First-principles data

Q: What does r2SCAN+rVV10 give for amorphous Si0.5Hf0.27Al0.23O0.75N0.75 (remark: a learned potential made the glass)?
A: The average Z*(Al) is 2.82 e, the average Z*(Hf) is 4.42 e, the average Z*(N) is -2.51 e, the average Z*(O) is -2.12 e and the average Z*(Si) is 3.31 e.

Q: What does r2SCAN+rVV10 give for amorphous Ge20Se71S9 (at.%) (remark: a learned potential made the glass)?
A: The average Z*(Ge) is 2.35 e, the average Z*(S) is -1.22 e and the average Z*(Se) is -0.51 e.

Q: What does r2SCAN+rVV10 give for amorphous Hf53La38Zr9 oxynitride with 36% N (remark: a learned potential made the glass)?
A: The average Z*(Hf) is 4.54 e, the average Z*(La) is 4.23 e, the average Z*(N) is -3.27 e, the average Z*(O) is -2.71 e and the average Z*(Zr) is 4.75 e.

Q: What does r2SCAN+rVV10 give for amorphous Ge24Si10Te25Se41 (at.%) (remark: a learned potential made the glass)?
A: The average Z*(Ge) is 2.17 e, the average Z*(Se) is -1.44 e, the average Z*(Si) is 2.43 e and the average Z*(Te) is -0.70 e.

Q: What does r2SCAN+rVV10 give for amorphous Si0.66B0.27Ca0.07O1.33N0.31 (remark: a learned potential made the glass)?
A: The average Z*(B) is 2.16 e, the average Z*(Ca) is 2.37 e, the average Z*(N) is -2.01 e, the average Z*(O) is -1.69 e and the average Z*(Si) is 3.22 e.

Q: What does r2SCAN+rVV10 give for amorphous (Ta2O5)0.378(TiO2)0.425(La2O3)0.197 (remark: a learned potential made the glass)?
A: The average Z*(La) is 4.47 e, the average Z*(O) is -2.51 e, the average Z*(Ta) is 5.98 e and the average Z*(Ti) is 4.83 e.

Task: estimate the r2SCAN+rVV10 result for amorphous (ZrO2)0.562(HfO2)0.396(Lu2O3)0.042 (remark: a learned potential made the glass).
Answer: average Z*(Hf) 5.06 e, average Z*(Lu) 3.89 e, average Z*(O) -2.57 e and average Z*(Zr) 5.16 e

Task: estimate the r2SCAN+rVV10 result for amorphous La2Hf2O7 (remark: a learned potential made the glass).
Answer: average Z*(Hf) 4.79 e, average Z*(La) 4.18 e and average Z*(O) -2.57 e

Task: estimate the r2SCAN+rVV10 result for amorphous TiO2–Nb2O5–PbO (85.1 mol% TiO2, 6.4 mol% Nb2O5, 8.5 mol% PbO) (remark: a learned potential made the glass).
Answer: average Z*(Nb) 6.46 e, average Z*(O) -2.67 e, average Z*(Pb) 3.50 e and average Z*(Ti) 5.30 e

Task: estimate the r2SCAN+rVV10 result for amorphous Ge25Te27Se48 (at.%) (remark: a learned potential made the glass).
Answer: average Z*(Ge) 2.43 e, average Z*(Se) -1.26 e and average Z*(Te) -0.01 e

Task: estimate the r2SCAN+rVV10 result for amorphous As49Ge21Te20S10 (remark: a learned potential made the glass).
Answer: average Z*(As) 0.00 e, average Z*(Ge) 2.02 e, average Z*(S) -2.35 e and average Z*(Te) -1.00 e

Task: estimate the r2SCAN+rVV10 result for amorphous Hf40La25Ta23Sr12 oxide (remark: a learned potential made the glass).
Answer: average Z*(Hf) 4.86 e, average Z*(La) 4.26 e, average Z*(O) -2.43 e, average Z*(Sr) 2.62 e and average Z*(Ta) 5.34 e

Task: estimate the r2SCAN+rVV10 result for amorphous (SiO2)0.667(La2O3)0.14(B2O3)0.127(P2O5)0.067 (remark: a learned potential made the glass).
Answer: average Z*(B) 2.22 e, average Z*(La) 3.88 e, average Z*(O) -1.73 e, average Z*(P) 3.52 e and average Z*(Si) 3.25 e

Task: estimate the r2SCAN+rVV10 result for amorphous Hf0.74Y0.15Si0.11O1.4N0.35 (remark: a learned potential made the glass).
Answer: average Z*(Hf) 4.82 e, average Z*(N) -2.99 e, average Z*(O) -2.49 e, average Z*(Si) 3.41 e and average Z*(Y) 3.99 e

Q: What does r2SCAN+rVV10 give for amorphous (Nb2O5)0.545(Ta2O5)0.107(ZnO)0.132(TeO2)0.215 (remark: a learned potential made the glass)?
A: The average Z*(Nb) is 6.14 e, the average Z*(O) is -2.44 e, the average Z*(Ta) is 6.68 e, the average Z*(Te) is 4.53 e and the average Z*(Zn) is 2.44 e.

Q: What does r2SCAN+rVV10 give for amorphous (In2O3)0.676(Al2O3)0.12(SnO2)0.148(Ga2O3)0.056 (remark: a learned potential made the glass)?
A: The average Z*(Al) is 2.80 e, the average Z*(Ga) is 2.92 e, the average Z*(In) is 3.26 e, the average Z*(O) is -2.10 e and the average Z*(Sn) is 3.98 e.

Q: What does r2SCAN+rVV10 give for amorphous Sn6Se94 (at.%) (remark: a learned potential made the glass)?
A: The average Z*(Se) is -0.18 e and the average Z*(Sn) is 2.78 e.

Task: estimate the r2SCAN+rVV10 result for amorphous Zr0.62Hf0.38O1.04N0.64 (remark: a learned potential made the glass).
Answer: average Z*(Hf) 4.93 e, average Z*(N) -3.35 e, average Z*(O) -2.76 e and average Z*(Zr) 5.09 e

Task: estimate the r2SCAN+rVV10 result for amorphous (SnO2)0.733(SiO2)0.22(Ga2O3)0.047 (remark: a learned potential made the glass).
Answer: average Z*(Ga) 2.99 e, average Z*(O) -1.94 e, average Z*(Si) 3.42 e and average Z*(Sn) 4.01 e

Q: What does r2SCAN+rVV10 give for amorphous (B2O3)0.352(SiO2)0.507(Al2O3)0.056(CaO)0.085 (remark: a learned potential made the glass)?
A: The average Z*(Al) is 2.63 e, the average Z*(B) is 2.19 e, the average Z*(Ca) is 2.32 e, the average Z*(O) is -1.57 e and the average Z*(Si) is 3.21 e.

Task: estimate the r2SCAN+rVV10 result for amorphous (TiO2)0.773(Ta2O5)0.147(La2O3)0.08 (remark: a learned potential made the glass).
Answer: average Z*(La) 4.64 e, average Z*(O) -2.57 e, average Z*(Ta) 6.13 e and average Z*(Ti) 5.06 e

Task: estimate the r2SCAN+rVV10 result for amorphous Si8Te14Se78 (at.%) (remark: a learned potential made the glass).
Answer: average Z*(Se) -0.39 e, average Z*(Si) 2.45 e and average Z*(Te) 0.78 e

Q: What does r2SCAN+rVV10 give for amorphous Ge34Si23Se43 (at.%) (remark: a learned potential made the glass)?
A: The average Z*(Ge) is 1.05 e, the average Z*(Se) is -1.61 e and the average Z*(Si) is 1.49 e.

Q: What does r2SCAN+rVV10 give for amorphous HfO2–Ta2O5 (88.3 mol% HfO2, 11.7 mol% Ta2O5) (remark: a learned potential made the glass)?
A: The average Z*(Hf) is 5.07 e, the average Z*(O) is -2.49 e and the average Z*(Ta) is 6.00 e.

Task: estimate the r2SCAN+rVV10 result for amorphous (Al2O3)0.524(Y2O3)0.381(ZrO2)0.095 (remark: a learned potential made the glass).
Answer: average Z*(Al) 2.75 e, average Z*(O) -2.10 e, average Z*(Y) 3.65 e and average Z*(Zr) 4.67 e

Q: What does r2SCAN+rVV10 give for amorphous Al65La25Sr10 oxide (remark: a learned potential made the glass)?
A: The average Z*(Al) is 2.64 e, the average Z*(La) is 3.91 e, the average Z*(O) is -2.03 e and the average Z*(Sr) is 2.49 e.

Q: What does r2SCAN+rVV10 give for amorphous Al0.55Hf0.45O0.83N0.6 (remark: a learned potential made the glass)?
A: The average Z*(Al) is 2.84 e, the average Z*(Hf) is 4.61 e, the average Z*(N) is -2.85 e and the average Z*(O) is -2.35 e.

Q: What does r2SCAN+rVV10 give for amorphous Ge8As39Te53 (at.%) (remark: a learned potential made the glass)?
A: The average Z*(As) is 0.55 e, the average Z*(Ge) is 1.97 e and the average Z*(Te) is -0.69 e.

Task: estimate the r2SCAN+rVV10 result for amorphous (SnO2)0.377(In2O3)0.182(ZnO)0.325(Ga2O3)0.117 (remark: a learned potential made the glass).
Answer: average Z*(Ga) 2.99 e, average Z*(In) 3.26 e, average Z*(O) -2.08 e, average Z*(Sn) 4.03 e and average Z*(Zn) 2.18 e

Task: estimate the r2SCAN+rVV10 result for amorphous Si67Zr17Al9Mg7 oxynitride with 28% N (remark: a learned potential made the glass).
Answer: average Z*(Al) 2.84 e, average Z*(Mg) 2.10 e, average Z*(N) -2.28 e, average Z*(O) -1.98 e, average Z*(Si) 3.32 e and average Z*(Zr) 4.55 e

Q: What does r2SCAN+rVV10 give for amorphous (Al2O3)0.385(SiO2)0.462(Y2O3)0.154 (remark: a learned potential made the glass)?
A: The average Z*(Al) is 2.70 e, the average Z*(O) is -1.83 e, the average Z*(Si) is 3.17 e and the average Z*(Y) is 3.62 e.

Q: What does r2SCAN+rVV10 give for amorphous (Bi2O3)0.57(Al2O3)0.299(GeO2)0.131 (remark: a learned potential made the glass)?
A: The average Z*(Al) is 2.78 e, the average Z*(Bi) is 3.89 e, the average Z*(Ge) is 3.39 e and the average Z*(O) is -2.28 e.